First-principles data

Cs2SiCl2F4 (I4/mmm, No. 139) (+1% biaxial strain in the (110) plane) was studied in HSE06@PBE, where its calculated min. direct gap equals 6.959 eV.